DFT results

optB88-vdW//rev-vdW-DF2 predicts that cyclo[C(CH₂CH₃)CH₂CH₂CH₂CHCH]* on Ru(10-15) (remark: the same calculation in rev-vdW-DF2 missed its lab check) has an E_f (vs. CH₄(g), H₂(g)) of 4.20 eV.